First-principles data

Compound & Space group & System & Method & Remark & Result \\
\hline
Cs2 O6 Te1 Ti1 & Fm-3m, No. 225 & - & HSE06 & - & enthalpy of formation -1.6 eV atom⁻¹ \\
Mn2 Sn1 Te4 & Cmmm, No. 65 & - & LDA & not the ground state; without LO-TO splitting & highest-frequency Γ mode without LO–TO splitting 176 cm-1 \\
Bi3 Ca1 Sr1 & C2/c, No. 15 & - & MACE-MPA-0 (machine-learned potential) & - & speed of sound (shear waves, polycrystal) 1.429 km s⁻¹; elastic-constant Debye temperature T_D 145.2 K \\
In5 Mg2 Ni4 Sn1 & P-42m, No. 111 & - & HSE06 & - & calculated VBM–CBM gap 0.0 eV \\
Sc1 Y2 Zn1 & P4/mmm, No. 123 & - & r2SCAN & - & mass density 4.589 g/cc; mean distance to the closest neighbouring atom 3.169 Å; lattice parameter a 3.521 Å; unit cell dimension c 8.410 Å; mean distance d_avg of the 12 nearest atoms from the Zn site 3.222 Å \\
Ge1 Mo1 O2 & R-3m, No. 166 & -2% uniaxial strain along [11-20] & PBEsol & - & average electron speed at the Fermi level 6.170 10⁵ m/s; energy relative to the unstrained structure 3.076 meV/atom; uniaxial normal stress (compression negative) -4.737 GPa \\
Mg2 Se1 Te1 & P4/mmm, No. 123 & - & LAK & - & enthalpy of formation -1.0 eV atom⁻¹ \\
La2 Sn1 Zn1 & Pmm2, No. 25 & - & HSE06 & - & enthalpy of formation -0.6 eV atom⁻¹ \\
Al1 Ga1 In2 Te4 & I-42m, No. 121 & - & HSE06 & - & cell volume per atom 31 Å³/atom \\
Fe1 S1 Sb1 & Pmn21, No. 31 & - & PBEsol+SOC & - & DOS within ~0.2 eV of E_F 0.666 states/eV per atom; maximum atom-resolved spin moment 0.564 μ_B; largest single-atom μ_orb (magnitude) 0.029 μ_B \\
Cd1 Co1 S2 & P-4m2, No. 115 & - & r2SCAN+SOC & not the ground state & magnetic moment 0.7 μB/atom \\
Cr1 F6 Sb1 & R-3, No. 148 & - & TM & - & enthalpy of formation -2.5 eV atom⁻¹ \\